DFT results

monoclinic As2Se3 (P21/c), Gd on As's site, on the 4e site with 3 Se neighbours at a mean 2.42 Å | DD-RSH-CAM (remark: this charge state isn't settled) | nearest-neighbour distance d_NN of Gd (neighbour: Se), charge +2 2.83 Å | gadolinium displacement from the lattice site in the +2 charge state 1.23 Å | nearest-neighbour distance d_NN of Gd (neighbour: Se), charge 0 2.80 Å | gadolinium displacement from the lattice site in the 0 charge state 0.79 Å | nearest-neighbour distance d_NN of Gd (neighbour: Se), charge -2 2.85 Å | gadolinium displacement from the lattice site in the -2 charge state 0.77 Å